First-principles data

1. YMnSb3 (Pbcm): r2SCAN heat of formation -0.59 eV per atom
2. VRh2Ir (Amm2): r2SCAN heat of formation -0.47 eV per atom